First-principles data

amorphous SiO2 surface with an F coverage of 4.1 nm⁻², ligand transfer F* + SiCl2(CH3)2 → Cl* + SiFCl(CH3)2, which hands Cl to a top Si atom (originally bonded to 3 O and 1 F), periodic surface cell, 1.45 nm² in area | ωB97M-V//r²SCAN+rVV10 with a CCSD(T) cluster correction (remark: not checked against measurements; one patch of a glass that a learned potential made) | adsorption energy before reaction (negative if bound): -0.58 eV | reaction energy (from the separated reactants to the separated products): 0.12 eV | reaction energy (from the separated reactants to the adsorbed products, before desorption): -0.13 eV | desorption energy of the gaseous product: 0.26 eV
stepped Cl-covered Si(001)-(2×1) with SB steps of the rebonded type, reaction GeH2(g) + Cl* → GeH2Cl* (insertion in a surface bond) at a surface Si atom that is rebonded to a step, slab model with a 4.73 nm² lateral cell | rev-vdW-DF2//r²SCAN+rVV10 (remark: not checked against measurements) | adsorption energy before reaction (negative if bound): -1.15 eV | reaction energy (from the separated reactants to the product): -1.73 eV